When MnP-type platinum silicide(001) (6.0 Å thick) is calculated with DFT-PBE, the average DOS within approximately ±0.2 eV of the Fermi level is 0.533 states/eV per atom.